| crystal | case | theory | remark | ε(+1/0) − E$_{VBM}$, Si$_{0.75}$Ge$_{0.25}$ [eV] |
|---|---|---|---|---|
| near-interface Ge dangling-bond defect backed by one Ge and two Si at SiO$_2$ on relaxed Si$_{0.75}$Ge$_{0.25}$(001) | 0.9 Å into the Si0.75Ge0.25 from interface 1 | HSE06 | one site in one model; one charge is only metastable; this method failed its lab check on Si and SiC | -0.27 |